WF₆ on alpha-Al₂O₃(0001) bearing 5.1 singly coordinated OH and 5.1 bridging OH per nm², coverage 0.73 per nm², reacted: WOF6 (with O from the surface, on Al) | ωB97M-V//r2SCAN+rVV10 (remark: not checked against measurements; other products may be lower) | ΔE_ads, reactive, from the gas phase (exothermic < 0): -1.50 eV
bare Ge(111)-(2×2) with adatoms and rest atoms, with adsorbed CF₂, coverage 0.60 per nm², reacted: its C on 2 Ge, inserted into a surface bond, and in the surface 1 Ge-Ge bond opened | ωB97M-V//r2SCAN+rVV10 (remark: the same calculation in r2SCAN+rVV10 missed its lab check; other products may be lower) | ΔE_ads, reactive, from the gas phase (exothermic < 0): -2.25 eV
SrO-terminated tetragonal SrTiO₃(001), hydroxylated with 3.3 two-Sr-bridging OH and 3.3 lattice OH per nm², with O₃ adsorbed, coverage 0.83 per nm², reacted: split into O2 (on Sr) and O (on O and Sr), 1 O-O bond opened | rev-vdW-DF2//r2SCAN+rVV10 (remark: not checked against measurements; the real surface's reconstruction is left out; the surface is metastable, as it has a lower form; other products may be lower) | ΔE_ads, reactive, from the gas phase (exothermic < 0): -1.21 eV
hexafluoroacetylacetone (enol) adsorbed on GaN(0001), with OH on three in four of the top Ga atoms and H2O on the rest, coverage 0.95 per nm², reacted: split into C5HO2F6 (unbound) and H (on O), 1 O-H bond opened | ωB97M-V//r2SCAN+rVV10 (remark: not checked against measurements; the slab has an unscreened polarization field; the surface is metastable, as it has a lower form; other products may be lower) | ΔE_ads, reactive, from the gas phase (exothermic < 0): -0.86 eV
MeOH adsorbed on bare monoclinic ZrO2(001), coverage 0.93 per nm², reacted: split into CH3O (on Zr) and H (on O), 1 O-H bond opened | HSE06-D3//r2SCAN+rVV10 (remark: the surface is metastable, as it has a lower form; other products may be lower) | ΔE_ads, reactive, from the gas phase (exothermic < 0): -2.42 eV
Si(OEt)4 adsorbed on bare Ta(110), coverage 0.81 per nm², reacted: split into SiC6H15O3 (on Ta) and C2H5O (on Ta), 1 Si-O bond opened | r2SCAN+rVV10 (remark: this method missed its lab check; other products may be lower) | ΔE_ads, reactive, from the gas phase (exothermic < 0): -4.21 eV
W(CO)₆ on aminated monoclinic-phase HfO₂(001), 3.8 μ₂-NH₂ and 3.8 μ₂-OH per nm², coverage 0.95 per nm², reacted: WC6H2NO6 (with NH2 from the surface, on Hf) | r2SCAN+rVV10 (remark: not checked against measurements; the surface is metastable, as it has a lower form; other products may be lower) | ΔE_ads, reactive, from the gas phase (exothermic < 0): -1.03 eV
O₃ on β-Si₃N₄(0001) with 6.0 Si-H and 6.0 NH per nm², coverage 0.67 per nm², reacted: split into OH (with H from the surface, on Si), O (on Si) and O (on N), 2 O-O bonds opened | rev-vdW-DF2//r2SCAN+rVV10 (remark: not checked against measurements; other products may be lower) | ΔE_ads, reactive, from the gas phase (exothermic < 0): -4.13 eV